DFT results

When the etch step (*N)2(*NH)SiH + HCl(g) → (*N)2(*NH)SiCl + H2(g) (HCl replacing H) on NH2/NH-terminated β-Si3N4(0001) (6.0 NH2/nm², 6.0 NH/nm²) (1.50 nm² cell) is calculated with transition-state theory on rev-vdW-DF2//r²SCAN+rVV10 (remark: r2SCAN+rVV10 missed its lab check on barriers; a higher saddle may lie on the way; a proton is already shared or passed in the adsorbed state), the log10 of the rate constant in s⁻¹ for reaction from the adsorbed state at 25 °C is -16.7, the log10 of the rate constant in s⁻¹ for reaction from the adsorbed state at 250 °C is -3.7 and the log10 of the rate constant in s⁻¹ for reaction from the adsorbed state at 600 °C is 3.3.
We ran transition-state theory on RPBE//r²SCAN+rVV10 on the reaction CH3* + H* → CH4(g) (recombinative desorption) at the two atoms of one dimer (Ge-CH3 and Sn-H) on otherwise Cl-covered Ge(001)-2×1 (2.56 nm² cell) (remark: r2SCAN+rVV10 missed its lab check on barriers; the surface rearranged as it relaxed) and found that its log10 of the rate constant in s⁻¹ at 300 °C is -1.8, its log10 of the rate constant in s⁻¹ at 400 °C is 0.5 and its log10 of the rate constant in s⁻¹ at 500 °C is 2.1.
When the reaction O-InMe2* + MeOH → O-InMe(OMe)* + CH4 (co-reactant's ligand exchange; following O-H* + InMe3 → O-InMe2* + CH4; the grafted In is bonded to one O and one OH of the surface) on α-cristobalite SiO2(101) at a hydroxyl coverage of 4.9 nm⁻² (one OH per silanol Si) (1.63 nm² cell) is calculated with transition-state theory on r²SCAN+rVV10 (remark: this method missed its lab check on barriers), the log10 of the rate constant (s⁻¹) for reaction from the adsorbed state at 100 °C is -1.3, the log10 of the rate constant (s⁻¹) for reaction from the adsorbed state at 200 °C is 1.6, the log10 of the rate constant (s⁻¹) for reaction from the adsorbed state at 300 °C is 3.4 and the log10 of the rate constant (s⁻¹) for reaction from the adsorbed state at 400 °C is 4.7.
We ran transition-state theory on HSE06-D3(BJ)//r²SCAN+rVV10 on the reaction Cl* + H* → HCl(g) (recombinative desorption) at two top atoms that face each other across a trough (In-Cl and P-H) on otherwise uncovered (110) surface of InP (1.47 nm² cell) (remark: r2SCAN+rVV10 missed its lab check on barriers; the products lie above the transition state; the saddle may be that of another motion) and found that its log10 of the rate constant in s⁻¹ at 400 °C is 6.2, its log10 of the rate constant in s⁻¹ at 550 °C is 7.6 and its log10 of the rate constant in s⁻¹ at 700 °C is 8.6.
When the reaction O-H* + Zr(MeCp)2Me(OMe) → O-Zr(MeCp)2Me* + MeOH (first ligand exchange) on hydroxylated m-ZrO2(-111) (4.5 bridging OH nm⁻²) (1.33 nm² cell) is calculated with transition-state theory on HSE06-D3(BJ)//r²SCAN+rVV10 (remark: r2SCAN+rVV10 missed its lab check on barriers; a higher saddle may lie on the way; the products lie above the transition state), the log10 of the rate constant (s⁻¹) for reaction from the adsorbed state at 100 °C is 5.5, the log10 of the rate constant (s⁻¹) for reaction from the adsorbed state at 200 °C is 7.1, the log10 of the rate constant (s⁻¹) for reaction from the adsorbed state at 300 °C is 8.2 and the log10 of the rate constant (s⁻¹) for reaction from the adsorbed state at 400 °C is 9.0.
We ran transition-state theory on RPBE//r²SCAN+rVV10 on the etch step *Ga + *NH2 + HF(g) + NH3(g) → *Ga-F + NH3(g) + NH3(g) (HF turning NH2 into NH3, with NH3 as the proton's relay) on GaN(0001), with NH2 on three in four of the top Ga atoms and NH3 on the rest (1.05 nm² cell) (remark: not checked against measurements; the polar slab has an unscreened field) and found that its log10 of the kinetic constant in s⁻¹ for going from an intermediate over the transition state at 25 °C is -14.9, its log10 of the kinetic constant in s⁻¹ for going from an intermediate over the transition state at 250 °C is -2.8 and its log10 of the kinetic constant in s⁻¹ for going from an intermediate over the transition state at 600 °C is 3.6.
When the reaction Si-H* + Ti(NMe2)4 → Si-NMe2* + TiH(NMe2)3 (ligand's swap with surface hydrogen) on hydrogen-passivated Si(100)-2×1 surface with one H bonded to each dimer Si atom (1.18 nm² cell) is calculated with transition-state theory on HSE06-D3(BJ)//r²SCAN+rVV10 with a ωB97M-V cluster correction (remark: not checked against measurements; the products lie above the transition state), the log10 of the rate constant (s⁻¹) for reaction from the adsorbed state at 100 °C is -0.8, the log10 of the rate constant (s⁻¹) for reaction from the adsorbed state at 200 °C is 1.9, the log10 of the rate constant (s⁻¹) for reaction from the adsorbed state at 300 °C is 3.7 and the log10 of the rate constant (s⁻¹) for reaction from the adsorbed state at 400 °C is 5.0.
When the reaction O-AlMe(OiPr)* + H2O → O-Al(OH)(OiPr)* + CH4 (co-reactant's ligand exchange; following O-H* + AlMe2(OiPr) → O-AlMe(OiPr)* + CH4; the grafted Al is bonded to one O and one OH of the surface) on a-Ta2O5 surface, OH coverage 4.7 nm⁻² (1.27 nm² cell) is calculated with transition-state theory on HSE06-D3(BJ)//r²SCAN+rVV10 (remark: r2SCAN+rVV10 missed its lab check on barriers; one patch of a glass that a learned potential made), the log10 of the rate constant in s⁻¹ from the adsorbed state at 300 °C is 4.5 and the log10 of the rate constant in s⁻¹ from the adsorbed state at 400 °C is 5.8.
When the reaction ZnEt2 → ZnEt* + Et* (dissociative adsorption) on rutile TiO2 (110) with no adsorbates (1.15 nm² cell) is calculated with transition-state theory on rev-vdW-DF2//r²SCAN+rVV10 (remark: r2SCAN+rVV10 missed its lab check on barriers; sensitive to the slab's thickness), the log10 of the rate constant in s⁻¹ from the adsorbed state at 100 °C is 8.8, the log10 of the rate constant in s⁻¹ from the adsorbed state at 200 °C is 9.6, the log10 of the rate constant in s⁻¹ from the adsorbed state at 300 °C is 10.1 and the log10 of the rate constant in s⁻¹ from the adsorbed state at 400 °C is 10.5.
When the reaction C2H5* → H* + C2H4(g) (β-hydride elimination; the group's β H atom goes to a surface As atom that is bonded to its site) at a threefold atom at the trench's edge and the dimer atom that it bears (In-C2H5 and bare As) on β2(2×4) InAs (001) slab with an otherwise bare surface (2.96 nm² cell) is calculated with transition-state theory on RPBE//r²SCAN+rVV10 (remark: not checked against measurements), the lg(k/s⁻¹), path start → TS, at 400 °C is 4.0, the lg(k/s⁻¹), path start → TS, at 550 °C is 5.6 and the lg(k/s⁻¹), path start → TS, at 700 °C is 6.8.
We ran transition-state theory on rev-vdW-DF2//r²SCAN+rVV10 on the reaction C(CH3)3* → H* + CH2C(CH3)2(g) (β-hydride elimination; the group's β H atom goes to a surface Sb atom that is bonded to its site) at two bonded surface atoms (Ga-C(CH3)3 and bare Sb) on otherwise uncovered (110) surface of GaSb (1.58 nm² cell) (remark: not checked against measurements; a lower path may exist; this method's largest rise lies between other states) and found that its lg(k/s⁻¹), path start → TS, at 400 °C is 0.4, its lg(k/s⁻¹), path start → TS, at 550 °C is 2.8 and its lg(k/s⁻¹), path start → TS, at 700 °C is 4.4.
When the ligand transfer F* + SiI(CH3)3 → I* + SiF(CH3)3, which hands I to the added Al atom (originally bonded to 5 F) on α-AlF3(01-12) with one extra AlF3 formula unit (1.92 nm² cell) is calculated with transition-state theory on ωB97M-V//r²SCAN+rVV10 (remark: r2SCAN+rVV10 missed its lab check on barriers; a higher saddle may lie on the way; a lower path may exist; the barrier may be largely the molecule's release from another site; the products lie above the transition state), the log10 of the rate constant (s⁻¹) from the adsorbed state at 150 °C is -7.5, the log10 of the rate constant (s⁻¹) from the adsorbed state at 250 °C is -3.6 and the log10 of the rate constant (s⁻¹) from the adsorbed state at 350 °C is -0.9.